Calculated properties

We ran MACE-MPA-0 (machine-learned potential) on Zr₆Zn₇ (R3̄m, rhombohedral) and found that its Voigt–Reuss–Hill shear modulus is 41.51 GPa, its polycrystalline Young's modulus (Hill) is 108.2 GPa, its elastic stiffness constant C11 is 153.6 GPa, its elastic stiffness constant C12 is 67.24 GPa, its elastic stiffness constant C13 is 65.66 GPa and its elastic stiffness constant C33 is 124.4 GPa. We ran HSE06 hybrid DFT on CsUCuSe₃ (Cmcm, orthorhombic) and found that its maximum spin magnetic moment on a single atom is 1.937 μ_B.